Computed values

HSE predicts that RaCaMgAs2 (Cmc21, No. 36) has a calculated Eg of 1.26 eV.
r²SCAN predicts that ScTaRh6 (Fm-3m, No. 225) has a calculated Eg of 0.00 eV.
r²SCAN gives Pt4Ag2Au5 (P-1, No. 2) a calculated Eg of 0.00 eV.
GW (G0W0 from r2SCAN) gives β-antimony(III) oxide a calculated Eg of 3.84 eV. Experiment gives Sb2O3 (Pccn) an optical gap of 3.3 eV (orthorhombic).
HSE predicts that CaGeBr (R-3m, No. 166) has a calculated Eg of 0.79 eV.
r²SCAN predicts that CaTa4S8 (P63/mmc, No. 194) has a calculated Eg of 0.00 eV.
r²SCAN gives YRh2Ge2 (P4/nmm) a calculated Eg of 0.00 eV.
HSE predicts that BiOF (bismuth oxyfluoride) (P21/c, No. 14) has a calculated Eg of 4.41 eV. In experiments on BiOF (matlockite (PbFCl) type, P4/nmm), the band gap is 3.6 eV.
HSE predicts that Nd3AgSiSe7 (P63, No. 173) (remark: 4f levels left out) has a calculated Eg of 2.16 eV.
HSE predicts that BiSc2TaO8 (Cmmm) has a calculated Eg of 1.90 eV.
HSE predicts that Ca2CdUS6 (R3, No. 146) has a calculated Eg of 2.20 eV.
HSE predicts that AlNbVO6 (P42nm) has a calculated Eg of 3.01 eV.
HSE predicts that Li3Ni2CoO6 (C2/m) has a calculated Eg of 1.94 eV.
HSE predicts that BaNbF6 (R-3m, No. 166) has a calculated Eg of 2.26 eV.
HSE predicts that Sn4GeTe4Se (R3m) has a calculated Eg of 0.35 eV.
HSE gives C4H5AgN2 (P21/c, No. 14) a calculated Eg of 4.58 eV.
HSE predicts that LiSrMnCl6 (C2, No. 5) has a calculated Eg of 1.73 eV.
HSE gives Eu(H2PO4)2·H2O (P-1) a calculated Eg of 2.66 eV.
HSE gives Li3Bi2ScS6 (C2/m, No. 12) a calculated Eg of 2.37 eV.
HSE gives Li2SrUCl8 (Cmmm, No. 65) a calculated Eg of 3.29 eV.
HSE gives AlCrTe4 (P2/m, No. 10) a calculated Eg of 0.00 eV.
HSE predicts that SrMgGe2 (Pnma, No. 62) has a calculated Eg of 0.00 eV.
HSE predicts that Li2Mg5H12 (C2/m, No. 12) has a calculated Eg of 2.87 eV.
r2SCAN+rVV10 predicts that Pb3O2(SO4) (Cmcm) has a calculated Eg of 3.08 eV.